According to DD-r2SCANH with spin-orbit coupling, InYSe₂ (No. 166) has an excess of the least direct gap over the band gap by DD-r2SCANH of 0.98 eV. According to DD-r2SCANH with spin-orbit coupling, LiInSe2 (Pna21) has an excess of the least direct gap over the band gap by DD-r2SCANH of 0.00 eV. According to DD-r2SCANH with spin-orbit coupling, Cs₂TeO₄ (No. 62) has an excess of the least direct gap over the band gap by DD-r2SCANH of 0.00 eV. At the DD-r2SCANH with spin-orbit coupling level, AlInSe₂ (No. 15) shows an excess of the least direct gap over the band gap by DD-r2SCANH of 0.42 eV.